[harmonic transition-state theory on r2SCAN+rVV10//rev-vdW-DF2] CoH(PF₃)₄* dissociation to Co(PF₃)₄* and H* on the Co/Si-terminated CoSi(100) surface at a preadsorbed Co coverage of 20.5 nm⁻², 1.56 nm² cell (remark: the same calculation in rev-vdW-DF2 missed its lab check on clean surfaces' barriers; the energy of spin polarization is rev-vdW-DF2's; it may split as it lands; the slab's lower magnetic state isn't used; may be too fast, as any rise to the separated fragments isn't counted): log10 of the forward rate constant in s⁻¹ at 200 °C = 10.2, log10 of the forward rate constant in s⁻¹ at 300 °C = 10.7, log10 of the forward rate constant in s⁻¹ at 400 °C = 11.0